DFT results

Within r2SCAN on HSE06 geometries, Al on Si's site next to Al on Si's site in 3C-SiC [F-43m] (3C polytype, charge -1, spin 1/2, about C2v symmetry, nucleus: Si with 4 C at 1.87 to 1.90 Å, 4.78 Å from the atom with the most spin, mean of 2 alike) is found to have a N↑ − N↓ in the atom's Voronoi cell of 0.007 electrons.
Within PBEsol on HSE06 geometries, the La_Hf-S_O associate in monoclinic hafnium(IV) oxide [P21/c] (charge 0, spin 1/2, on the O site with 3 Hf at a mean 2.08 Å, about C1 symmetry, nucleus: Hf with 6 O at 2.05 to 2.20 Å and 1 S at 2.49 Å, 2.49 Å from the atom with the most spin) (remark: this charge is never the stable one) is found to have a N↑ − N↓ in the atom's Voronoi cell of 0.005 electrons.
Within PBEsol on HSE06 geometries, the Ge_Si-Cu_i associate in elemental silicon-I (charge 0, spin 1/2, about C2v symmetry, nucleus: Cu with 9 Si at 2.42 to 2.76 Å and 1 Ge at 2.79 Å, part of the defect and with the most spin) (remark: probably depends on the cell's size) is found to have a N↑ − N↓ in the atom's Voronoi cell of 0.091 electrons.